Task: estimate the the study of a defect in HSE06 (with r2SCAN's lattice and size correction) result for the point defect V<sub>O</sub> in Zn<sub>2</sub>GeO<sub>4</sub> (R-3, rhombohedral).
Answer: deepest defect level from the nearest band edge (HSE06) 1.81 eV

Q: What does the study of a defect in HSE06 (with r2SCAN's lattice and size correction) give for the point defect Sb<sub>Zn</sub> in Zn<sub>2</sub>SiO<sub>4</sub> phase III?
A: The deepest defect level from the nearest band edge (HSE06) is 1.09 eV.

Task: estimate the a hydrogen-like model (on r2SCAN's band mass) result for the point defect O<sub>N</sub> in InAl<sub>2</sub>N<sub>3</sub> (Cmc2<sub>1</sub>, orthorhombic) (remark: a hydrogen-like estimate).
Answer: deepest defect level from the nearest band edge (HSE06) 0.04 eV and HSE06 depth of the O donor level below the CBM 0.04 eV

Q: What does the study of a defect in HSE06 (in r2SCAN+rVV10's lattice) give for interstitial Cu in BiInTe3 (P21/m)?
A: The deepest defect level from the nearest band edge (HSE06) is 0.03 eV.

Q: What does a hydrogen-like model (on r2SCAN+rVV10's band mass) give for the point defect F<sub>O</sub> in Zn<sub>2</sub>AlO<sub>2</sub>N (Cmc2<sub>1</sub>, orthorhombic) (remark: a hydrogen-like estimate)?
A: The deepest defect level from the nearest band edge (HSE06) is 0.05 eV and the dopant donor ionisation energy from the conduction-band edge calculated with HSE06 is 0.05 eV.

Q: What does the study of a defect in HSE06 (with r2SCAN's lattice and size correction) give for the point defect C<sub>i</sub> in WO<sub>3</sub> (P2<sub>1</sub>/c, monoclinic)?
A: The deepest defect level from the nearest band edge (HSE06) is 0.64 eV.

Task: estimate the a hydrogen-like model (on r2SCAN's band mass) result for the point defect Al<sub>Zn</sub> in ZnIn<sub>2</sub>SnP<sub>4</sub> (I-42m, tetragonal) (remark: a hydrogen-like estimate).
Answer: deepest defect level from the nearest band edge (HSE06) 0.01 eV and HSE06 depth of the Al donor level below the CBM 0.01 eV

Task: estimate the the study of a defect in HSE06 (with r2SCAN's lattice and size correction) result for the point defect F<sub>O</sub> in Zr<sub>5</sub>Ti<sub>7</sub>O<sub>24</sub> (Pc, monoclinic).
Answer: deepest defect level from the nearest band edge (HSE06) 0.75 eV and dopant donor ionisation energy from the conduction-band edge calculated with HSE06 0.75 eV